Computed values

At the HSE06 ΔSCF on r²SCAN+rVV10 geometries level, an N atom (in C7H12HfNO; bonded to 2 C and Hf) of the adsorbed product of the step O-Hf(C5H5)(NMe2)2* + H2O → O-Hf(C5H5)(NMe2)(OH)* + HNMe2 (earlier: HfCp(NMe2)3 binds at O-H and loses NMe2 as HNMe2) on a-HfO2 with OH coverage of 6.7 nm⁻² (coverage 0.84 per nm²) (remark: not checked against measurements; one small patch, and a learned potential made the glass; the product may have lower forms) shows a core-level N 1s binding-energy shift (relative to N bonded to 2 C and Hf in gaseous HfCp(NMe2)3, a mean over 3 such atoms) of -0.84 eV.

According to RPBE//rev-vdW-DF2, CO-precovered Mo(321) (7.2 CO per nm²) with adsorbed MoCl5 (1.11 nm² cell) (remark: the same calculation in rev-vdW-DF2 missed its lab check on clean surfaces; the layer rearranges into a higher form than its reference, and a lower one may exist; it may split as it lands) has an adsorption energy (negative if bound) of -2.04 eV.